am-InGaZnO₄, O atom (bonded to 2 Ga and 2 Zn; 3.49 Å from the defect) at an O vacancy (charge +2; the missing O was bonded to 1 Ga and 2 Zn; nearest metals Zn at 2.6 Å, Zn at 2.8 Å, Zn at 2.9 Å, Ga at 2.9 Å and Ga at 3.5 Å)
functional: HSE06 on r2SCAN geometries
remark: such values missed their lab check; a learned potential made the glass
quadrupole coupling C_Q of ¹⁷O: 3.43 MHz